| Crystal | Case | Theory | Remark | Result |
|---|---|---|---|---|
| the aqueous equilibrium [Hg(H2O)6]²⁺ + C2H3O2⁻ ⇌ [Hg(C2H3O2)(H2O)3]⁺ + 3 H2O | ligand, in any protonation state: acetate | r2SCAN-D4/SMD//B3LYP-D4 with 12 explicit outer waters | the same calculation in ωB97M-V/SMD missed its lab check; the method's mean absolute error on like measurements is 1.9 log units; a structure keeps a stray imaginary mode | log10 of the binding constant at 25 °C 2.7 |
| aqueous-phase ligand exchange between [AgI(H2O)] and I⁻ yielding [AgI2]⁻ + H2O | - | r2SCAN-D4/SMD//B3LYP-D4 with no outer waters | the same calculation in ωB97M-V/SMD missed its lab check; the method's mean absolute error on like measurements is 8.8 log units | log10 of the binding constant at 25 °C 10.5 |
| [Zn(NH3)2(H2O)4]^2+ + NH3 <=> [Zn(NH3)3(H2O)3]^2+ + H2O (aqueous) | - | r2SCAN-D4/SMD//B3LYP-D4 with no outer waters | the same calculation in ωB97M-V/SMD missed its lab check; the method's mean absolute error on like measurements is 8.8 log units | log10 of the binding constant at 25 °C 4.3 |
| the aqueous equilibrium [Cu(H2O)4]⁺ + C3H5NO2S²⁻ ⇌ [Cu(C3H5NO2S)(H2O)]⁻ + 3 H2O | ligand, in any protonation state: L-cysteinate | LC-ωPBE-D3(BJ)/SMD//B3LYP-D4 with no outer waters | the same calculation in ωB97M-V/SMD missed its lab check; the method's mean absolute error on like measurements is 8.8 log units | log10 of the binding constant at 25 °C 27.0 |
| solution equilibrium [In(H2O)6]^3+ + C2H4NO2^- <=> [In(C2H4NO2)(H2O)4]^2+ + 2 H2O with water as the solvent | ligand, in any protonation state: acetohydroxamate | DLPNO-CCSD(T)/CBS//B3LYP-D4 plus ωB97M-V/SMD solvation with no outer waters | the same calculation in ωB97M-V/SMD missed its lab check; the method's mean absolute error on like measurements is 9.5 log units | log10 of the binding constant at 25 °C 24.8 |
| complexation equilibrium [Cu(C2O4)(H2O)4](aq) + C2O4²⁻(aq) ⇌ [Cu(C2O4)2(H2O)]²⁻(aq) + 3 H2O | ligand, in any protonation state: oxalate | LC-ωPBE-D3(BJ)/SMD//B3LYP-D4 with no outer waters | the same calculation in ωB97M-V/SMD missed its lab check; the method's mean absolute error on like measurements is 8.8 log units | log10 of the binding constant at 25 °C 15.8 |
| anation of [TiF2(H2O)4]⁺ by F⁻ to yield [TiF3(H2O)3] and H2O in aqueous medium | - | r2SCAN-D4/SMD//B3LYP-D4 with no outer waters | the same calculation in ωB97M-V/SMD missed its lab check; the method's mean absolute error on like measurements is 8.8 log units | log10 of the binding constant at 25 °C 17.7 |
| the aqueous equilibrium [InF3(H2O)4] + F⁻ ⇌ [InF4(H2O)2]⁻ + 2 H2O | - | r2SCAN-D4/SMD//B3LYP-D4 with no outer waters | the same calculation in ωB97M-V/SMD missed its lab check; the method's mean absolute error on like measurements is 8.8 log units | log10 of the binding constant at 25 °C 17.6 |
| displacement of 3 H2O from [Zn(H2O)6]²⁺(aq) by C4H5NO4²⁻(aq) to form [Zn(C4H5NO4)(H2O)3](aq) | ligand, in any protonation state: L-aspartate | r2SCAN-D4/SMD//B3LYP-D4 with no outer waters | the same calculation in ωB97M-V/SMD missed its lab check; the method's mean absolute error on like measurements is 8.8 log units | log10 of the binding constant at 25 °C 18.9 |
| reaction [Ru(H2O)6]³⁺ + H2NSO3⁻ ⇌ [Ru(H2NSO3)(H2O)5]²⁺ + H2O in aqueous solution | ligand, in any protonation state: sulfamate | ωB97M-V/SMD//B3LYP-D4 with no outer waters | this method missed its lab check; the method's mean absolute error on like measurements is 8.1 log units | log10 of the binding constant at 25 °C 9.6; standard Gibbs energy of reaction at 25 °C -54.9 kJ/mol |
| aqueous complex formation ([Sn(H2O)5]^2+ + C6H5N3 = [Sn(C6H5N3)(H2O)3]^2+ + 2 H2O) | ligand, in any protonation state: benzotriazole | r2SCAN-D4/SMD//B3LYP-D4 with 12 explicit outer waters | the same calculation in ωB97M-V/SMD missed its lab check; the method's mean absolute error on like measurements is 1.9 log units | log10 of the binding constant at 25 °C -1.5 |
| the aqueous equilibrium [Zn(H2O)6]²⁺ + CH2N5⁻ ⇌ [Zn(CH2N5)(H2O)5]⁺ + H2O | ligand, in any protonation state: 5-aminotetrazolate | ωB97M-V/C-PCM//B3LYP-D4 with no outer waters | the same calculation in ωB97M-V/SMD missed its lab check | log10 of the binding constant at 25 °C 7.1 |
| the aqueous equilibrium [Cr(H2O)6]³⁺ + C6H5N3 ⇌ [Cr(C6H5N3)(H2O)5]³⁺ + H2O | ligand, in any protonation state: benzotriazole | LC-ωPBE-D3(BJ)/SMD//B3LYP-D4 with no outer waters | the same calculation in ωB97M-V/SMD missed its lab check; the method's mean absolute error on like measurements is 8.8 log units | log10 of the binding constant at 25 °C 2.7 |
| the aqueous equilibrium [Co(H2O)6]³⁺ + C2H4NO2⁻ ⇌ [Co(C2H4NO2)(H2O)4]²⁺ + 2 H2O | ligand, in any protonation state: glycinate | ωB97M-V/SMD//B3LYP-D4 with no outer waters | this method missed its lab check; the method's mean absolute error on like measurements is 8.1 log units | log10 of the binding constant at 25 °C 30.6; standard Gibbs energy of reaction at 25 °C -174.7 kJ/mol |
| displacement of 2 H2O from [Cd(H2O)7]²⁺(aq) by HPO4²⁻(aq) to form [Cd(HPO4)(H2O)5](aq) | ligand, in any protonation state: phosphate | LC-ωPBE-D3(BJ)/SMD//B3LYP-D4 with no outer waters | the same calculation in ωB97M-V/SMD missed its lab check; the method's mean absolute error on like measurements is 8.8 log units | log10 of the binding constant at 25 °C 11.6 |
| complexation reaction [YF5(H2O)]²⁻ + F⁻ = [YF6]³⁻ + H2O in water | - | ωB97M-V/SMD//B3LYP-D4 with no outer waters | this method missed its lab check; the method's mean absolute error on like measurements is 8.1 log units | log10 of the binding constant at 25 °C 7.8; standard Gibbs energy of reaction at 25 °C -44.4 kJ/mol |